Simulation summary

baddeleyite-type hafnium(IV) oxide, Mo_i, charge -3, spin 1/2, about C1 symmetry, nucleus: Mo with 4 O at 2.10 to 2.23 Å and 6 Hf at 2.55 to 2.75 Å, part of the defect and with the most spin by HSE06 hybrid DFT (remark: not checked against measurements; this charge is never the stable one) => quadrupole coupling eQVzz/h of ⁹⁵Mo -8.20 MHz, field-gradient asymmetry η 0.87
a-SiO2 slab with 4.1 surface OH per nm², reaction O-H* + Mo(NtBu)2(NMe2)2 → O-Mo(NtBu)2(NMe2)* + HNMe2 (Mo(NtBu)2(NMe2)2 = bis(tert-butylimido)bis(dimethylamido)molybdenum) at a full inhibitor layer of (dimethylamino)trimethylsilane (bound by SiMe3(NMe2) + H* → SiC3H9* + C2H7N; 2.8 per nm²), less one molecule per cell,, in-plane cell area 1.45 nm² by HSE06-D3(BJ)//r2SCAN+rVV10 (remark: not checked against measurements; one patch of a glass that a learned potential made; the slab has a lower form) => transition-state energy (relative to the separated reactants) -0.65 eV, activation barrier (from the adsorbed state) 0.19 eV, reaction energy (from the separated reactants to the adsorbed products) -1.25 eV, reaction energy (from the separated reactants to the separated products) -0.79 eV
cubic Nb (columbium) [Im-3m], F_i migration, path: the lowest for long-range travel by RPBE (remark: an unconfirmed saddle; the same calculation in PBEsol missed its lab check) => migration volume (positive if pressure raises the barrier) 1.9 Å³, slope of the migration barrier with tensile biaxial strain in the (110) plane (minimum over orientations) -20 meV/%, slope of the migration barrier with tensile biaxial strain in the (110) plane (maximum over orientations) 10 meV/%, slope of the migration barrier with tensile strain under uniaxial stress along [100] (minimum over orientations) -17 meV/%, slope of the migration barrier with tensile strain under uniaxial stress along [100] (maximum over orientations) 17 meV/%
β-trisilicon tetranitride, Ge_Si-Vac_N, charge -1, on the N site with 3 Si at 1.73 to 1.74 Å, atom: N with 2 Si at 1.69 to 1.70 Å and 1 Ge at 1.89 Å, 1.9 Å from the defect by HSE06 ΔSCF on r2SCAN geometries (remark: such values missed their lab check) => core-level N 1s binding-energy shift (relative to the same site in the perfect crystal) -1.07 eV, core-level N 1s binding-energy shift (relative to the mean over N's sites in the perfect crystal) -1.38 eV
hydroxylated anatase TiO2(001) (4.7 terminal OH per nm²) with adsorbed HfF4, coverage 0.78 × 10¹⁴ cm⁻², molecular state by HSE06-D3//r2SCAN+rVV10 (remark: not checked against measurements; the real surface's reconstruction is left out) => adsorption energy (negative if bound) -2.06 eV
an interstitial O2 molecule in amorphous In-Ga-Zn oxide (In:Ga:Zn = 1:3:6), mean over sites beside voids, Fermi level at the conduction band minimum, against O2 gas by HSE06 hybrid DFT (remark: a learned potential made the glass; not checked against measurements, and a related check on crystals missed; without dispersion) => formation energy (charge 0) 0.84 eV, formation energy (charge -1) 0.08 eV, formation energy (charge -2) -0.63 eV
amorphous In-Ga-Zn-O (In:Ga:Zn = 1:4:1), O atom (bonded to 1 In and 2 Ga at 1.87 to 2.39 Å), defect-free, melt-quenched sample 1 by r2SCAN meta-GGA (remark: such values missed their lab check; a learned potential made the glass) => quadrupole coupling C_Q of ¹⁷O 4.81 MHz, field-gradient asymmetry η 0.84
H-passivated Si(111) surface with one H bonded to each top-layer Si, band of the antisymmetric C-H stretch of CH3 bonded to C (6 modes per cell) at the reacting site after the step Si-H* + Hf(NEtMe)4 → Si-Hf(NEtMe)3* + HNEtMe, 1.2 nm² per periodic cell by r2SCAN+rVV10 (remark: not checked against measurements; this method's intensities are noisy on Si and Ge, and weak ones by twofold or more; the product may have lower forms) => infrared intensity (per cell, field normal to the surface) 39 km/mol
amorphous In-Ga-Zn-O (In:Ga:Zn = 2:3:1), O atom (bonded to 2 In, 1 Ga and 1 Zn at 2.00 to 2.32 Å), defect-free, melt-quenched sample 2 by HSE06 on r2SCAN geometries (remark: such values missed their lab check; a learned potential made the glass) => quadrupole coupling C_Q of ¹⁷O -3.07 MHz
T-phase (P42/nmc) Hf0.5Zr0.5O2 (101) film with 2 layers of metal ions and vacuum on both sides, clean slab, Hf and Zr on alternating planes, indexed to a 3.6 × 3.6 × 5.2 Å bulk cell by HSE06 on r2SCAN+rVV10 geometries (remark: this method missed its lab check; the k-mesh can miss a band edge) => ionisation energy (from the bulk band edge, face with the higher vacuum level) 8.37 eV, ionisation energy (from the bulk band edge, face with the lower vacuum level) 8.34 eV
surface reaction IrF6* + B* ⟶ IrF5* + BF* on the Ir(211) slab by r2SCAN+rVV10//rev-vdW-DF2 (remark: this method puts whole depositions too far uphill) => reaction energy (each species adsorbed separately) -2.66 eV
Si2N2O in the amorphous state, one H2O molecule, lowest-energy site in one cell, centered 2.37 Å from the nearest atom of the pristine glass, shortest contact H–O 1.72 Å by rev-vdW-DF2 on r2SCAN+rVV10 geometries (remark: not checked against measurements; a learned potential made the glass; for the intact gas, which may also react with the glass) => solution energy (from the free gas, negative if bound) -0.57 eV
one F atom on free-standing monolayer h-BN with a four-atom hole (one N and its three neighbours) whose 6 rim atoms are replaced by O, transition-state structure for through-plane transport by r2SCAN+rVV10 => harmonic wavenumber of the guest with the sheet held still (highest mode) 204 cm-1, harmonic wavenumber of the guest with the sheet held still (2nd highest mode) 142 cm-1
gaseous B(NCO)3, name: tris(isocyanato)borane by binary-encounter-Bethe (BEB) theory on Hartree-Fock orbitals with an ωB97M-V threshold (remark: not checked against measurements) => electron-impact ionization rate coefficient (Maxwellian electrons, kT = 2 eV) 1.1e-16 m³/s, electron-impact ionization rate coefficient (Maxwellian electrons, kT = 3 eV) 1.2e-15 m³/s, electron-impact ionization rate coefficient (Maxwellian electrons, kT = 5 eV) 9.8e-15 m³/s, electron-impact ionization rate coefficient (Maxwellian electrons, kT = 10 eV) 6.5e-14 m³/s
V_O in a-In-Ga-Zn-O (In:Ga:Zn = 1:1:4), EF at CBM, ½O2 as reference state, 156-atom structure no. 5 by r2SCAN meta-GGA (remark: a learned potential made the glass; not checked against measurements; corrected for the glass's own relaxation) => lowest formation energy plus long-range migration barrier (charge +2) 3.34 eV
gas-phase dissociative ionization e⁻ + NiCl2(SMe2) → NiCl2 + Me2S⁺ + 2 e⁻ by r2SCAN-D4//ωB97X-D3(BJ) (remark: not checked against measurements) => thermochemical threshold energy at 0 K 9.56 eV
bare Mo(110) surface, C atom (bonded to 2 H, O and C) of intact adsorbed EtOH, coverage 0.89 × 10¹⁴ cm⁻² by r2SCAN ΔSCF on r2SCAN+rVV10 geometries => core-level C 1s binding energy (from the Fermi level, calibrated to one measured line) 286.77 eV
NH2 on Rh(111) with 9.9 preadsorbed O atoms per nm², slab cell with a surface area of 1.01 nm² by rev-vdW-DF2 (remark: this method missed its lab check on clean surfaces; the layer rearranges into a higher form than its reference, and a lower one may exist; the search may have missed a lower arrangement of the layer) => formation energy (against NH3(g) and H2(g)) 0.21 eV, change in adsorption energy from the clean surface (positive if weaker) 0.70 eV
the gas-phase ligand exchange MoF6 + SiH2I2 → MoF5I + SiH2FI by ωB97M-V//ωB97X-D3(BJ) => Eckart tunneling factor at the highest transition state (100 °C) 1, Eckart tunneling factor at the highest transition state (200 °C) 1, Eckart tunneling factor at the highest transition state (300 °C) 1, Eckart tunneling factor at the highest transition state (400 °C) 1
Ge-Si bond oxidation in an aqueous medium with H2O2 as the oxidizing agent (SiGe represented by a GeH(SiH3)2-SiH3 cluster), 3 additional explicit water molecules, 1 M etchant, stepwise oxidation, alternative to the lowest pathway found by LC-ωPBE-D3(BJ)/SMD//B3LYP-D4 (remark: this method missed its lab check; ωB97M-V's barriers for Ge and SiGe are far above those from measured etch rates) => Gibbs energy barrier at 25 °C (largest rise from the reactants or any minimum reached first) 153.3 kJ/mol
gaseous N,N'-diisopropyl-N'',N''-dimethylguanidine (Hguan), N atom (bonded to H and 2 C), free molecule by r2SCAN ΔSCF on r2SCAN+rVV10 geometries => core-level N 1s binding energy (from the vacuum level, calibrated to one measured line) 404.61 eV, core-level N 1s binding-energy shift (relative to N bonded to 3 H in gaseous NH3) -0.91 eV, initial-state part of the N 1s shift (relative to N bonded to 3 H in gaseous NH3) 0.75 eV, final-state (screening) part of the N 1s shift (relative to N bonded to 3 H in gaseous NH3) -1.66 eV
amorphous In-Ga-Zn-O (In:Ga:Zn = 5:1:3), In atom (bonded to 5 O at 2.07 to 2.17 Å), defect-free, melt-quenched sample 1 by r2SCAN with semicore states (remark: such values missed their lab check, which had only other elements; a learned potential made the glass) => quadrupole coupling C_Q of ¹¹⁵In 254 MHz
a-Al2O3 slab with 7.2 surface OH per nm², dichlorobis(cyclopentadienyl)hafnium adsorbed, 1.11 nm² periodic slab, gas held at 10 Pa by transition-state theory on r2SCAN+rVV10 (remark: not checked against measurements; one patch of a glass that a learned potential made; the slab has a lower form) => log10 of the equilibrium fractional coverage by the intact molecule, ignoring reactions (250 °C) -2.1
unsupported 6-cation-layer (001) slab cleaved from ferroelectric o-ZrO2 (Pca21), polar axis c, 1×2 cell, with 2 × (OH⁻ added on the positive face and H⁺ added on the negative face), doped with 2 N for O and 1 O vacancy per 53 Å² cell, dopants in the outermost cation layer at the polarization's negative face by LDA on r2SCAN+rVV10 geometries (remark: not checked against measurements; sensitive to the arrangement of H) => change on doping in the vacuum-level step (polarization's positive face minus polarization's negative face) -1.06 eV
CH4 on freestanding 1L-MoS2, coverage 0.72 × 10¹⁴ cm⁻², molecular state by ωB97M-V//r2SCAN+rVV10 (remark: not checked against measurements) => adsorption energy (negative if bound) -0.14 eV
product complex of the gas-phase reaction WCl5 + Si(OCH3)(OSiH3)3 → W(OSi(OSiH3)3)Cl4 + CH3Cl, doublet; second reactant: a molecular model of a methoxy group; surface modeled: silica by ωB97M-V//ωB97X-D3(BJ) (remark: not checked against measurements; strong spin-orbit coupling is left out) => enthalpy at 298 K relative to the separated reactants -114.4 kJ/mol
amorphous InGaZnO4, Ga atom (neighbours O at 1.84, 1.85, 1.88 and 1.88 Å; H at 2.18 Å; nearest metal Zn at 2.85 Å; 2.18 Å from the defect) at interstitial H (charge 0; as H on metal; nearest metals Zn at 1.7 Å, Ga at 2.2 Å, Zn at 2.8 Å, Ga at 2.8 Å and Ga at 3.0 Å) by HSE06 on r2SCAN geometries (remark: a learned potential made the glass; this method's Ga and In couplings were 30 to 70% too small in two measured radicals; the isotropic part lacks core polarization; this form is never the stable one in HSE06) => isotropic ⁶⁹Ga hyperfine coupling -79.3 MHz, principal ⁶⁹Ga hyperfine value (smallest in size) -73.7 MHz, principal ⁶⁹Ga hyperfine value (middle in size) -81.0 MHz, principal ⁶⁹Ga hyperfine value (largest in size) -83.3 MHz
wurtzite AlN with Zn on 4.17% of the cation sites and Ge on 4.17% of the cation sites, stress-free, one quasi-random Al44Zn2Ge2N48 cell by HSE06 hybrid DFT (remark: the same calculation in r2SCAN+rVV10 missed its lab check) => electromechanical coupling kt² 6.3 %
CF(ads) → C(ads) + F(ads) on Co(0001) by rev-vdW-DF2 => C-F distance in the transition state (breaking bond) 1.87 Å, magnitude of the transition state's imaginary frequency (rigid slab) 226 cm-1, net Bader charge on the adsorbate in the transition state -0.95 e, zero-point correction to the forward barrier -0.05 eV
Ga-Zn-O in the amorphous phase (Ga:Zn at. ratio 1:1), Zn atom (bonded to 3 O and 1 H; to 4 O without the defect; 1.83 Å from the defect) at an O vacancy holding one H (charge +1; as H on metal; the missing O was bonded to 2 Ga and 2 Zn; nearest metals Ga at 1.8 Å, Zn at 2.0 Å, Ga at 2.5 Å, Zn at 2.7 Å and Zn at 2.9 Å) by HSE06 on r2SCAN geometries (remark: such values missed their lab check; a learned potential made the glass) => quadrupole coupling C_Q of ⁶⁷Zn 29.3 MHz
the gas-phase dissociative ionization e⁻ + Zr(NH2)(NMe2)2 → Zr(NMe2)2 + NH2⁺ + 2 e⁻ by ωB97M-V//ωB97X-D3(BJ) (remark: not checked against measurements; a ground state's spin is unsure; spin-contaminated) => thermochemical threshold energy at 0 K 15.54 eV
isolated neutral Ca–Os diatomic system, lowest-energy electronic solution found by scalar-relativistic r2SCAN => highest occupied orbital energy (0.7 Å apart) -3.99 eV, highest occupied orbital energy (0.8 Å apart) -4.89 eV, highest occupied orbital energy (0.9 Å apart) -6.31 eV, highest occupied orbital energy (1 Å apart) -5.91 eV, highest occupied orbital energy (1.1 Å apart) -5.52 eV, highest occupied orbital energy (1.2 Å apart) -5.26 eV